r2SCAN+rVV10 gives a C atom (bonded to H and 2 C; one of 3 alike) of gaseous tris(acetylacetonato)indium (In(acac)3) (isolated molecule) an interatomic distance between bonded C and H atoms of 1.08 angstrom and a bond length d(C-C) of 1.40 angstrom.